First-principles data

Crystal, Space group, System, Functional, Theoretical VBM–CBM gap [eV], observed
Zr6C3N2, C2/m, -, DFT-r2SCAN, 0.00, -
rhombohedral In3S, R-3m, cell parameters taken from In3Se, DFT-r2SCAN, 0.00, -
monoclinic BeZn3Te3S, Cm, -, DFT-HSE06, 2.49, -
t-HfO2, -, "+2.4% biaxial strain in (100), no Poisson relaxation", HISS, 7.09, "unstrained HfO2 (monoclinic, P21/c): band gap 5.7 eV"
LaAgZn2Al, Imm2, -, DFT-PBEsol, 0.00, -
trigonal Ti6N, P-31m, biaxially strained by +0.5% in the (0001) plane, DFT-HSE06, 0.00, -
cubic ScCdAu4, F-43m, -, DFT-HSE06, 0.00, -
orthorhombic Fe6MnPdB4, Amm2, -, HISS, 0.00, -